Computed values

With HSE06+D3, we obtain for monoclinic In2TeS4 in C2/m, No. 12 a calculated density of 4.206 g/cm^3, a ⟨dNN⟩ of 2.469 Å, a lattice constant a of 12.57 Å, a b lattice parameter of 3.885 Å, a lattice constant c of 9.547 Å and a conventional unit-cell parameter β of 124.7 deg.
With PBEsol, we obtain for hexagonal Ga6AgPt in P-6m2, No. 187 a calculated density of 8.811 g/cm^3, a ⟨dNN⟩ of 2.740 Å, a lattice constant a of 6.055 Å, a lattice constant c of 4.282 Å and an avg. NN distance at the Ga site (12 neighbors) of 2.900 Å.
Calculations on ZrRuSi2 in R-3m with r²SCAN yield a calculated density of 6.566 g/cm^3, a ⟨dNN⟩ of 2.506 Å, a lattice constant a of 4.000 Å, a lattice constant c of 13.60 Å and an avg. NN distance at the Ru site (6 neighbors) of 2.405 Å.
Calculations on monoclinic Th4N4Cl3F in Cm, No. 8 with r²SCAN yield a calculated density of 6.872 g/cm^3, a ⟨dNN⟩ of 2.522 Å, a lattice constant a of 19.36 Å, a b lattice parameter of 4.012 Å, a lattice constant c of 6.946 Å and a conventional unit-cell parameter β of 96.26 deg.
With r²SCAN, we obtain for monoclinic Na2HPS4 in Cm, No. 8 a calculated density of 1.875 g/cm^3, a ⟨dNN⟩ of 2.034 Å, a lattice constant a of 8.040 Å, a b lattice parameter of 10.22 Å, a lattice constant c of 5.823 Å and a conventional unit-cell parameter β of 130.3 deg.
Calculations on tetragonal InAgHg2Se4 in I-42m, No. 121 with r²SCAN yield a calculated density of 6.770 g/cm^3, a ⟨dNN⟩ of 2.634 Å, a lattice constant a of 6.167 Å, a lattice constant c of 12.12 Å and an avg. NN distance at the Hg site (4 neighbors) of 2.681 Å.
Experiment gives Au (fcc, Fm-3m) a density of 19.32 g/cm³ (273 K). Calculations on cubic Au in Im-3m, No. 229 with r²SCAN yield a calculated density of 18.55 g/cm^3, a ⟨dNN⟩ of 2.840 Å, a lattice constant a of 3.279 Å and an Au–neighbour distance averaged over the 8 closest atoms of 2.840 Å.
Calculations on orthorhombic Y2B3C in Imm2, No. 44 with r²SCAN yield a calculated density of 5.420 g/cm^3, a ⟨dNN⟩ of 2.088 Å, a lattice constant a of 3.167 Å, a b lattice parameter of 7.840 Å, a lattice constant c of 5.484 Å and a B–neighbour distance averaged over the 3 closest atoms of 1.835 Å.